Calculated properties

## Li6Ti2CrF18 in P-3m1
DFT-r2SCAN results
max. atomic spin moment m$_s$: 1.960 μB

## ordered Ga$_{0.5}$Al$_{0.5}$P in P3m1, at p = 2 GPa
DFT-r2SCAN results
volume strain ε$_V$: -2.121 %

## VMo3N4 in P2/m
PET-MAD-S 1.6 (machine-learned potential) results
formation energy from the elements: -0.69 eV/atom

## SrHfTa$_2$O$_8$ in Cm, (001)-plane biaxial strain: -1.5%
DFT-PBEsol results
hole conductivity effective mass (directional harmonic mean): 2.086 m_0
total energy per atom referenced to zero strain: 4.648 meV atom⁻¹
average in-plane stress (tensile positive): -3.465 GPa